DFT results

crystal; space group; system; method; remark; result
isolated Cd⁰–Sn⁰ atom pair; -; zero of energy at infinitely separated atoms, lowest electronic state obtained; scalar-relativistic Hartree-Fock; not checked against measurements; "interatomic potential at 1.4 Å 51.28 eV; interatomic potential at 1.5 Å 33.92 eV; interatomic potential at 1.6 Å 22.67 eV; interatomic potential at 1.8 Å 10.31 eV; interatomic potential at 2 Å 4.652 eV; interatomic potential at 2.2 Å 1.950 eV"
the aqueous cleavage of the Ga-O bond of Ga(OH)2(H2O)-OGa(OH)2(H2O) (a cluster model of Ga2O3) by HCl; -; 3 further explicit waters, etchant at 1 mol/L, its parts already together, a path on which the metal first binds the new group; ωB97M-V/SMD//B3LYP-D4; "this method missed its lab check; includes the metal's uptake of water; the metal may hold too few waters; forms with a further bridge, which can be much lower, were left out"; "E_el(reactant complex) − E_el(separated reactants) -106.3 kJ/mol; ΔE‡_el (separated reactants → TS1, Ga-Cl bond formation) -93.1 kJ/mol; relative electronic energy of the intermediate with the bond uncleaved and a new ligand other than water at the metal center (separated reactants = 0) -119.6 kJ/mol; electronic energy of the gallium–oxygen bond cleavage transition state (TS2) referenced to the infinitely separated reactants -94.7 kJ/mol; ΔE_elec of the product complex vs. separated reactants -108.2 kJ/mol"
Cl transfer from adsorbed Al(CH3CH(CH2)CH3)2Cl to the Al-terminated Al3Ti(110) surface to leave adsorbed Al(CH3CH(CH2)CH3)2; -; -; rev-vdW-DF2; -; "length of the breaking Al-Cl bond in the transition state 3.24 Å; absolute value of the transition-state imaginary frequency, frozen slab 47 cm^-1; net Bader charge of the adsorbate at the transition state -1.17 e; zero-point energy correction to the forward activation energy -0.01 eV"
a free-standing (001) film of 2 cation layers cut from monoclinic (P21/c) Hf0.5Zr0.5O2; -; Hf and Zr in alternate planes, with 2 H2O taken up on each face per 27 Å² cell; one-shot HSE06 on r2SCAN+rVV10 orbitals and geometries; "not checked against measurements; sensitive to the arrangement of H"; ionisation energy minus that of the adsorbate-free film (taken from the bulk valence band edge, mean of both sides) -1.01 eV
0.25 ML O(fcc)/Ir(111)-(2×2); -; "surface Ir atom (bonded to H, O and 9 Ir; 1.2 Å below the adsorbate-free surface's top heavy atom; one of 2 alike) beside reacted H2 (split into 2 × H (on Ir)), at a coverage of 0.98/nm²"; r2SCAN on r2SCAN+rVV10 geometries; other products may be lower; "Q_Bader of Ir (ground state) 0.24 e; atoms-in-molecules (AIM) charge on Ir with the core vacancy present and its charge counted 0.08 e"
Hf2CuSi4; Cmcm; r2SCAN structure, axes c < a < b; r2SCAN + spin-orbit coupling + Boltzmann transport with a constant mean free path; "the same calculation in r2SCAN missed its lab check; a component's sign depends on the scattering that is assumed; so anisotropic that a polycrystal's value can lie far from the mean"; "ordinary R_H (B ∥ a, B → 0, 295 K) 9.67 ×10⁻¹⁰ m³/C; weak-field ordinary Hall coefficient at 295 K with the magnetic field along the b axis 0.014 ×10⁻¹⁰ m³/C; R_H (ordinary, B → 0, B ∥ c, T = 295 K, negative if electron-like) 7.66 ×10⁻¹⁰ m³/C; directional mean of the ordinary Hall coefficient for ω_cτ ≪ 1 at 295 K (R_H < 0 for electrons) 5.78 ×10⁻¹⁰ m³/C"
NbAl3; I4/mmm; D022 structure, in tension along [110], other stresses relaxed; RPBE; -; "Cauchy stress at 1% tensile strain 2.73 GPa; Cauchy stress at 2.5% tensile strain 6.38 GPa; Cauchy stress at 5% tensile strain 11.4 GPa; Cauchy stress at 7.5% tensile strain 15.4 GPa; Cauchy stress at 10% tensile strain 18.4 GPa; Cauchy stress at 12.5% tensile strain 20.6 GPa"
the reaction MoF5(g) + 5/6 B2H6(g) → Mo(s) + 5/3 BF3(g) + 5/2 H2(g); -; -; r2SCAN+rVV10//rev-vdW-DF2; this method missed its lab check, putting depositions too far uphill; "electronic energy of reaction -4.51 eV; reaction free energy ΔG(T = 200 °C, p_i = 1 bar for each gas) -5.86 eV; reaction free energy ΔG(T = 300 °C, p_i = 1 bar for each gas) -6.10 eV; reaction free energy ΔG(T = 400 °C, p_i = 1 bar for each gas) -6.33 eV"
Al_Si at the (112)[1-10] STGB in C11b MoSi2; -; solute coverage of 1.22 nm⁻²; PBEsol + Landauer transport; "the same calculation in r2SCAN missed its lab check on pure metals' clean boundaries; may not be converged; sensitive to the cell, as the crystal has few channels"; "solute-induced increase in specific grain boundary resistance 2.6 fΩ m²; ASR (area-specific resistance) 16.3 fΩ m²; mean electron reflectivity 70.1 %; Landauer conductance per unit area 0.04309 ×10¹⁵ S/m²"
gaseous GaH2Br; -; name: bromodihydridogallium; ωB97X-D3(BJ); -; "central atom–ligand distance d(Ga–H) 1.553 Å; r(Ga-Br) 2.285 Å; θ_Br-Ga-H 116 °; H–Ga–H interatomic angle 128 °"
CrB-type NbB; -; (110) single crystal, in-plane transport perpendicular to [001], fully diffuse surface scattering (p = 0); r2SCAN + a Boltzmann size-effect model; "not checked against measurements; its bulk resistivity comes from a calculation that missed its lab check"; "resistivity of a 5 nm wide square wire at 295 K 35.9 μΩ-cm; resistivity of a 10 nm wide square wire at 295 K 22.6 μΩ-cm; resistivity of a 20 nm wide square wire at 295 K 15.7 μΩ-cm"
initially bare GaAs(110), after adsorbing 17.7 Cl per nm²; -; reaction 1/2 Cl2(g) → Cl(surface), 1.35 nm² cell; rev-vdW-DF2//r2SCAN+rVV10; "r2SCAN+rVV10 missed its lab check on metals; a rebuilt layer, which a real surface needn't reach"; "mean energy of reaction for building up this coverage from zero -1.39 eV; mean reaction energy between 13.3 nm⁻² and this coverage -1.16 eV"